MnPF (space group P-1, triclinic) (300 K) was studied in DFT (r2SCAN), where its phonon frequency at which cumulative κ_lat reaches 50% of the total equals 51 1/cm and its phonon frequency at which cumulative κ_lat reaches 90% of the total equals 125 1/cm.
Within r2SCAN+U, ZnCoGeO4 (space group P4122) (at 600 K) is found to have a phonon frequency at which cumulative κ_lat reaches 50% of the total of 64 1/cm and a phonon frequency at which cumulative κ_lat reaches 90% of the total of 126 1/cm.
SrHfO3 (space group Pnma, orthorhombic) (300 K) was studied in DFT (r2SCAN), where its phonon frequency at which cumulative κ_lat reaches 50% of the total equals 70 1/cm and its phonon frequency at which cumulative κ_lat reaches 90% of the total equals 310 1/cm.
AuInS2 (space group R-3m, rhombohedral) (600 K) was studied in DFT (r2SCAN), where its phonon frequency at which cumulative κ_lat reaches 50% of the total equals 36 1/cm and its phonon frequency at which cumulative κ_lat reaches 90% of the total equals 107 1/cm.
MgCd3O4 (space group P-43m) (at 300 K) was studied in DFT (r2SCAN), where its phonon frequency at which cumulative κ_lat reaches 50% of the total equals 52 1/cm and its phonon frequency at which cumulative κ_lat reaches 90% of the total equals 100 1/cm.
ordered Mg0.5Cd0.5O (space group Cm, monoclinic) (600 K) was studied in DFT (r2SCAN), where its phonon frequency at which cumulative κ_lat reaches 50% of the total equals 58 1/cm and its phonon frequency at which cumulative κ_lat reaches 90% of the total equals 219 1/cm.
Within DFT (r2SCAN), Ba3Zr2TiO9 (space group P-3m1, trigonal) (300 K) is found to have a phonon frequency at which cumulative κ_lat reaches 50% of the total of 100 1/cm and a phonon frequency at which cumulative κ_lat reaches 90% of the total of 265 1/cm.
SrCaCoF7 (space group Pnma, orthorhombic) (300 K) was studied in r2SCAN+U, where its phonon frequency at which cumulative κ_lat reaches 50% of the total equals 68 1/cm and its phonon frequency at which cumulative κ_lat reaches 90% of the total equals 316 1/cm.